Calculated properties

When ordered Al0.75In0.25P (P-43m, no. 215) is calculated with PBE0@PBE, the computed max. energy gap near E_F is 3.023 eV and the computed HOMO-LUMO gap is 3.023 eV. When Si(Al) in AlTaO4 (Cmmm, no. 65) (1 in every 4 substituted) is calculated with r2SCAN, the total magnetic moment per cell is 1 Bohr magnetons and the maximum spin magnetic moment on a single atom is 0.347 Bohr magnetons. When V(Sc)[0] in ordered Sc0.5In0.5N (R-3m, no. 166) (32-site supercell) is calculated with r2SCAN (remark: doubtful: the moment doesn't fit the electron count, so bands are partly filled on this k-mesh), the total magnetic moment per cell is 2.743 Bohr magnetons and the maximum spin magnetic moment on a single atom is 0.430 Bohr magnetons. When Rb4VS4 (P-43m, no. 215) is calculated with r2SCAN (remark: doubtful), the electronic DOS in a window of about ±0.4 eV centered on the Fermi energy is 0.307 states/eV per atom and the spin polarization near the Fermi level is 100 %. When CuCrAsBr (R3m, no. 160) is calculated with PET-OMat-S (machine-learned potential), the lowest zone-centre optic mode frequency (negative when imaginary) is 27.22 cm⁻¹. When Hg substituting for Al (site 4 of 4) in GaAl2N3 (Cm) (1 in 12) is calculated with PBEsol+D3 (remark: doubtful: it includes the strain energy of another functional's geometry), the ΔE_sub is 6.68 eV. When Cu(i)[0] in ordered Sn0.2Si0.8C (P3m1, no. 156) (30-atom cell, μ_i = μ_i(pure element)) is calculated with PBE, the formation energy is 4.84 eV. When a neutral Cu interstitial in gamma-In2Se3 (P61) (30-atom cell) is calculated with PBEsol, the maximum change in position of a host atom is 0.673 Å.